Computed values

the β-Ga0.5Al1.5O3–β-Ga0.75Al1.25O3 heterointerface, pseudomorphic on β-Ga0.75Al1.25O3(001) was studied in a dielectric-dependent hybrid with spin–orbit coupling (remark: this method failed a lab check: barrier for holes), where its ΔE_v (β-Ga0.5Al1.5O3 relative to β-Ga0.75Al1.25O3) equals -0.087 eV.

Within r2SCAN+rVV10, La2Si2O7 (001) with a Ta2N (0001) overlayer (remark: this method failed a lab check: work of separation) is found to have a work of separation of 1.97 J/m^2.

Within HSE06 with spin–orbit coupling, InP/In0.75Ga0.25As0.5625P0.4375 on InP(001) is found to have a ΔE_c (In0.75Ga0.25As0.5625P0.4375 relative to InP) of -0.214 eV, a ΔE_v (InP relative to In0.75Ga0.25As0.5625P0.4375) of -0.277 eV, a computed band gap of InP of 1.384 eV and a computed band gap of In0.75Ga0.25As0.5625P0.4375 of 0.894 eV.

the PbSn0.5Zr0.5O3–CaHfO3 heterointerface, pseudomorphic on PrScO3(001) was studied in a dielectric-dependent hybrid with spin–orbit coupling, where its ΔE_v (PbSn0.5Zr0.5O3 relative to CaHfO3) equals 0.942 eV, its computed band gap of PbSn0.5Zr0.5O3 equals 3.173 eV and its computed band gap of CaHfO3 equals 6.637 eV.

GaF3 (01-12) covered by BAs (110) was studied in r2SCAN+rVV10 with HSE06 band edges, where its ΔE_v (BAs relative to GaF3) equals 5.93 eV and its ΔE_c (BAs relative to GaF3) equals -0.07 eV.

Within r2SCAN+rVV10 with HSE06 band edges, SiC (100) [F-43m] covered by ZnP2 (001) is found to have a ΔE_v (ZnP2 relative to SiC) of 0.75 eV and a ΔE_c (ZnP2 relative to SiC) of 0.65 eV.

YAg on top of InAs (100) was studied in r2SCAN, where its areal energy density of the interface equals -1.35 J/m^2.

Within r2SCAN, crystalline Zr3MoN4 deposited on Al2O3, with 4.5 interfacial O atoms per nm² (remark: a learned potential made the glass; this method failed its lab check) is found to have an effective work function of 4.624 eV.

Within r2SCAN with HSE06 band edges, RhSi on AlSb(001) (remark: this method failed a lab check: a barrier's change between two contacts on one III–V crystal; this method failed a lab check: a barrier's change between two nitrides or other such compounds on Si or Ge) is found to have an electron injection barrier of 0.94 eV and a hole injection barrier of 0.63 eV.

Within r2SCAN+rVV10 with HSE06 band edges, monolayer GaSe on Co(0001) (remark: this method failed a lab check: a barrier's change between two contacts, against spectra) is found to have an electron injection barrier of 0.713 eV and a hole injection barrier of 2.275 eV.

Cr3C2 (001) with a LaRh2 (100) overlayer was studied in r2SCAN+rVV10, where its work of separation equals 3.70 J/m^2, its minimum interfacial distance equals 2.13 angstrom and its contact potential difference equals -0.80 eV.

Within r2SCAN with hybrid band edges, the interface between Al2Mg2O5 and Ga2AsP (remark: a learned potential made the glass; this method failed its lab check) is found to have a conduction-band offset ΔE_c (Al2Mg2O5 minus Ga2AsP) of 1.411 eV and a valence-band offset ΔE_v (barrier for holes from Ga2AsP into Al2Mg2O5) of 3.367 eV.

β-Al0.75Ga1.25O3/β-Al0.5In0.25Ga1.25O3 on β-Ga2O3(001) was studied in a dielectric-dependent hybrid with spin–orbit coupling, where its ΔE_c (β-Al0.5In0.25Ga1.25O3 relative to β-Al0.75Ga1.25O3) equals -0.452 eV, its computed band gap of β-Al0.75Ga1.25O3 equals 5.714 eV and its computed band gap of β-Al0.5In0.25Ga1.25O3 equals 5.159 eV.

Within r2SCAN, NbAu2 on GaAs(110) is found to have an areal energy density of the interface of 1.17 J/m^2.

Within HSE06 with spin–orbit coupling, In0.125Al0.875Sb/In0.5625Al0.4375As on GaSb(001) is found to have a ΔE_c (In0.5625Al0.4375As relative to In0.125Al0.875Sb) of -0.863 eV, a ΔE_v (In0.125Al0.875Sb relative to In0.5625Al0.4375As) of 0.398 eV, a computed band gap of In0.125Al0.875Sb of 1.352 eV and a computed band gap of In0.5625Al0.4375As of 0.887 eV.

Within r2SCAN+rVV10 with HSE06 band edges, cubic GeTe (111) covered by SnSb2Te4 (0001) is found to have a ΔE_v (SnSb2Te4 relative to GeTe) of -0.34 eV and a ΔE_c (SnSb2Te4 relative to GeTe) of -0.40 eV.